Within rev-vdW-DF2, the band of the antisymmetric Si-O stretch of O bonded to two Si (one mode per cell) at the reacting site after the step O-H* + SiMe3(NMe2) → O-SiMe3* + HNMe2 on α-quartz SiO2(10-10) (7.6 vicinal silanols nm⁻²) (1.3 nm² per periodic cell) (remark: not checked against measurements; the product may have lower forms) is found to have an integrated IR absorption intensity per cell, polarised along the surface normal of 180 km/mol.